{"formula": "Cu3Se2S", "sg": "Cmcm, no. 63", "xc": "r2SCAN+rVV10", "formation energy [eV/atom]": -0.23}
{"formula": "Ba3SrIr2", "sg": "P-3m1, no. 164", "xc": "r2SCAN meta-GGA", "density [g/cm³]": 5.66, "energy above competing phases [meV/atom]": 156, "cohesive energy [eV/atom]": 3.81, "states at Fermi level [per eV per atom]": 0.67}
{"formula": "MgGa3Ge", "sg": "P4/nmm, no. 129", "xc": "r2SCAN meta-GGA", "volume [Å³/atom]": 18.9}
{"formula": "shandite-type Co3In2S2", "xc": "r2SCAN meta-GGA", "largest atomic moment [μB]": 0.96, "magnetisation [T]": 0.00, "size of the spin polarisation at Fermi level [%]": 0.0, "lead of parallel spins over the best other order [meV per magnetic atom]": -8}
{"formula": "Hg3(BO3)2", "sg": "R-3c, no. 167", "xc": "r2SCAN+rVV10, averaged at 300 K", "mean hole mass [mₑ]": 3.34}
{"formula": "Th2CoIrSi2", "sg": "Cm, no. 8", "xc": "r2SCAN meta-GGA", "volume [Å³/atom]": 20.1}
{"formula": "Mg2NiPtSn2", "sg": "P-4m2", "xc": "r2SCAN meta-GGA", "width of the hyperbolic range of photon energy [eV]": 0.00, "chroma C*": 11, "lightness L*": 79, "redness a*": 1, "yellowness b*": 11, "least plasma energy over polarisations [eV]": 6.00}
{"formula": "TiNbTlC", "sg": "P-6m2, no. 187", "xc": "GGA-PBEsol", "theoretical band gap [eV]": 0.00}